Crystal, Symmetry, Case, Functional, Remark, Result
Mg adatom on Nb(110), -, -, RPBE, the same calculation in r2SCAN+rVV10 missed its lab check on barriers, "ΔE_hop, easy direction 0.080 eV"
clean Al(111), -, "ordered monolayer of the phosphonic acid C6H6F9O3P (R-PO(OH)2 → RPO3H* + ½ H2, R = 1H,1H,2H,2H-perfluorohexyl), 3.63 × 10¹⁴ molecules/cm², 1 per cell", r²SCAN+rVV10 on rev-vdW-DF2 geometries, not checked against measurements; a thicker slab binds a little more weakly, monolayer formation energy per molecule from the uncoated substrate and the vapor (negative values favorable) -3.05 eV
h-BN, P63/mmc, "nitrogen antisite on the boron site, at the measured lattice, charge -1, spin 1/2, about Cs symmetry, nucleus: B with 3 N at 1.43 to 1.44 Å, 2.43 Å from the atom with the most spin, mean of 2 alike", r²SCAN on HSE06 geometries, "a lower, rearranged state exists", CQ(¹¹B) 3.58 MHz; Voronoi spin population of the atom 0.012 electrons
Ge(110) with one F on each top Ge atom, -, "etch step (*Ge)GeF3 + H(g) → *Ge• + GeHF3(g) (H• breaking the last Ge-Ge back bond; once the site has reacted with 2 F2), cell area 1.36 nm²", HSE06-D3(BJ)//r²SCAN+rVV10 with a ωB97M-V cluster correction, r2SCAN+rVV10 missed its lab check on barriers; a barrierless path may exist; other bonds change too; semilocal DFT tends to lower or remove radicals' barriers, "max_(i<j) (Ej − Ei) along the reaction path, including desorption 0.71 eV"
interstitial H near the SiO2/Ge(001) interface, -, "5.6 Å deep in the amorphous SiO2 measured from interface #2, number of bonds: 1 to O for charge +1 e, 1 to Si for charge -1 e", HSE06, one site in one model; one charge is only metastable; its depth differs with its charge; this method missed its lab check, +1/0 trap level above the germanium valence band edge 2.09 eV; energy from the +1/0 defect level up to the conduction band minimum of germanium -1.43 eV; thermodynamic charge-state transition energy (+1/0) measured from the valence band top of amorphous SiO2 5.70 eV; conduction band minimum of amorphous SiO2 minus the (+1/0) charge transition level 1.78 eV; +1/-1 trap level above the germanium valence band edge 1.04 eV; energy from the +1/-1 defect level up to the conduction band minimum of germanium -0.38 eV
amorphous indium-zinc oxide (2:1 In:Zn), -, "O atom (bonded to 3 In and 1 Zn; 3.65 Å from the defect) (the higher in shift of 2 such) at interstitial H (charge -1; as a hydroxyl; nearest metals Zn at 2.5 Å, In at 2.5 Å, Zn at 2.5 Å, In at 2.9 Å and Zn at 3.1 Å)", r2SCAN, "not checked against measurements; a learned potential made the glass; it may ionize in a larger cell; metals trap two of the electrons, and in HSE06 such forms are almost never as stable as charge +1; without the cell's charged background, about 0.2 eV higher per unit of positive charge; with the core hole its sign may differ", "initial-state O 1s core-level binding energy shift relative to the O average in the defect-free film 0.15 eV; ΔEB(O 1s, initial state) with respect to the same site in the defect-free cell 0.55 eV"
amorphous Ga-Zn oxide (Ga:Zn = 1:1), -, "O atom (bonded to 2 Ga and 2 Zn; 3.21 Å from the defect) at an O vacancy (charge +2; the missing O was bonded to 1 Ga and 2 Zn; nearest metals Ga at 2.3 Å, Zn at 2.4 Å, Zn at 2.9 Å, Ga at 2.9 Å and Ga at 3.1 Å)", r2SCAN, such values missed their lab check; a learned potential made the glass, ¹⁷O quadrupole coupling constant (C_Q) 3.37 MHz; η (EFG) 0.76
amorphous In-Zn oxide (In:Zn = 1:2), -, "In atom (with a share of the trapped electrons; neighbours O at 2.16, 2.18, 2.27 and 2.38 Å; nearest metal Zn at 2.67 Å; 1.72 Å from the defect) at an O vacancy with one H 2.6 Å away (charge -1; as H on metal; the missing O was bonded to 2 In and 1 Zn; the metals nearest to the vacant site are Zn at 1.7 Å, In at 1.7 Å, In at 1.9 Å, In at 3.2 Å and Zn at 3.7 Å)", r2SCAN, "not checked against measurements; a learned potential made the glass; metals trap two of the electrons, and in HSE06 such forms are almost never as stable as charge +1; without the cell's charged background, about 0.2 eV higher per unit of positive charge; with the core hole its sign may differ", "initial-state In 1s core-level binding energy shift relative to the In average in the defect-free film 0.53 eV; ΔEB(In 1s, initial state) with respect to the same site in the defect-free cell 0.60 eV"
Fe_4 cluster on a 1T-HfS2 monolayer, -, "lowest-energy structure found, unreacted with the surface", HSE06+D3(BJ)//r²SCAN+rVV10, the same calculation in r2SCAN+rVV10 missed its lab check; rests on an intact structure that is metastable against reacting with the surface, "E_frag (2 + 2 atoms, fragments adsorbed) -0.08 eV"
4H-SiC, P63mc, "Cl on C's site next to Si on C's site, 4H polytype, charge +3, on the C site with 4 Si at 1.89 Å, atom: Si with 4 Si at 2.12 to 2.17 Å, part of the defect", r²SCAN ΔSCF, such values missed their lab check; the frozen core may make Si's shifts 10 to 20% too large, "ΔEB(Si 2p) relative to the perfect-crystal Si site average -1.80 eV; Si 2p BE shift due to initial-state effects, relative to the pristine bulk value averaged over Si sites -1.51 eV; final-state relaxation contribution to the Si 2p BE shift from the perfect-lattice Si site average -0.29 eV"
ZnGaInO4, P2/m, "complex of nitrogen substituting for oxygen and a hydrogen interstitial defect, cation-ordered structure, O site coordinated by 2 Ga + 2 Zn, average distance 2.03 Å, total magnetic moment 1 μB for q = +3 and 0 μB for q = +2, metastable configuration for q = +2", DD-r²SCAN, one charge is never the lowest (negative U); the pair isn't bound at some charges; such values missed their lab check, classical (Franck-Condon) emission energy for radiative electron capture at charge +3 0.92 eV; E_abs for electron photoemission to the conduction band from q = +2 (vertical) 3.94 eV; vertical emission energy for recombination of a valence band hole with the defect in charge state +2 0.14 eV; vertical absorption energy for exciting a valence band electron to the defect at charge +3 3.17 eV
an O vacancy with added 2 H near the interface of monoclinic HfO2(001) on amorphous SiO2, -, 2.5 Å into the monoclinic HfO2 from interface 1, TASK, one site in one model; a metastable level in HSE06; the passivant doesn't stay bonded at the defect; its depth differs with its charge; the same calculation in HSE06 missed its lab check, "trap energy above the monoclinic HfO2 valence band, +4/+3 transition 2.53 eV; trap energy above the monoclinic HfO2 valence band, +3/+2 transition 0.60 eV"
CuAl2, I4/mcm, "randomly placed Ag atoms on Al sites, 6.2 per 100 lattice sites, or 9% of the Al sites", r²SCAN on PBEsol geometries, -, approximate Cu share of the projected DOS at the Fermi level 51 %; approximate Al share of the projected DOS at the Fermi level 39 %; approximate Ag share of the projected DOS at the Fermi level 9 %
amorphous In-Ga-Zn oxide (In:Ga:Zn = 2:1:3), -, "O atom (of a hydroxyl; neighbours Ga at 2.00 Å (which has 5 O), Zn at 2.04 Å (4 O), In at 2.35 Å (6 O); H at 0.974 Å; 0.97 Å from the defect) at interstitial H (charge +1; as a hydroxyl; nearest metals Ga at 2.4 Å, In at 2.5 Å, Zn at 2.6 Å, Zn at 2.7 Å and In at 3.2 Å), 1 eV broadening, energy scale calibrated to ZnO's measured peak", r²SCAN with half a core hole, not checked against measurements; a learned potential made the glass; includes a lasting rearrangement of the glass, peak absorption cross section at the oxygen K edge (1st peak out of 4) 1.01 Mb; σ_abs at O K-edge peak 2 of 4 0.96 Mb; photoabsorption cross-section σ at the 3rd of 4 O K-edge peaks 0.95 Mb; O K-edge XAS peak cross-section (peak 4 of 4) 0.91 Mb
Mn adatom on Au(111), -, -, transition-state theory on RPBE with r²SCAN+rVV10's prefactor, "the same calculation in r2SCAN+rVV10 missed its lab check on barriers; only a scale, as the barrier is under 3 kT", jump rate per path along the easiest diffusion direction at 25 °C 3.2e+11 s⁻¹; jump rate per path along the easiest diffusion direction at 100 °C 4.7e+11 s⁻¹; jump rate per path along the easiest diffusion direction at 250 °C 7.5e+11 s⁻¹; jump rate per path along the easiest diffusion direction at 400 °C 9.7e+11 s⁻¹
amorphous Ga2O3, -, "Ga atom (bonded to 5 O; 3.74 Å from the defect) at an O vacancy (charge +2; the missing O was bonded to 3 Ga; nearest metals Ga at 2.2 Å, Ga at 2.5 Å, Ga at 2.5 Å, Ga at 3.0 Å and Ga at 3.6 Å)", r2SCAN, "such values missed their lab check; a learned potential made the glass; the sign means little, as η is near 1", ⁷¹Ga QCC (C_Q) -5.6 MHz; η (EFG) 0.93